Computed values

Within r²SCAN, GaAu₂Mg₄ (R3̄m) is found to have a perceptual lightness L* of 93, a CIELAB a* (+ red, − green) of -1, a CIELAB b* of 0.00 and a C*_ab of 1.

Ni₂TcU (P4/mmm) was studied in r²SCAN, where its 3d-projected electron count per Ni site in the occupied bands equals 8.7 and its occupied Ni 3d band centre relative to E_F equals -2.08 eV.

Zn₅Pd₆Hf (Cmmm) was studied in r²SCAN, where its λ_dip (reflectance) equals 470 nm and its reflectivity at the dip wavelength equals 49 %.

Ga₂BaTeO₆ (C2/c) was studied in r²SCAN, where its 44 component of the elastic stiffness tensor in Voigt notation equals 28.4 GPa, its 55 component of the elastic stiffness tensor in Voigt notation equals 41.8 GPa, its 66 component of the elastic stiffness tensor in Voigt notation equals 52.9 GPa, its 15 component of the elastic stiffness tensor in Voigt notation equals 14.4 GPa, its 25 component of the elastic stiffness tensor in Voigt notation equals -3.8 GPa and its 35 component of the elastic stiffness tensor in Voigt notation equals 12.0 GPa.

Fe₅MnV₆ (Immm) was studied in r²SCAN, where its B_0 equals 112 GPa.

Within r²SCAN, Ti5Si3N (P63/mcm) is found to have a mean imaginary part of the interband dielectric function from 800 to 2500 nm of 31.

Within r²SCAN, ZnSc₂Y₆ (P4₂/mnm) is found to have an Y 4d partial density of states at the Fermi level per eV per Y atom of 1.12, a Sc 3d partial density of states at the Fermi level per eV per Sc atom of 1.08 and a Zn 3d partial density of states at the Fermi level per eV per Zn atom of 0.026.

ThCr2Si2-type KNi2Se2 (I4/mmm) was studied in r²SCAN, where its density of states at the Fermi energy equals 0.55 per eV per atom.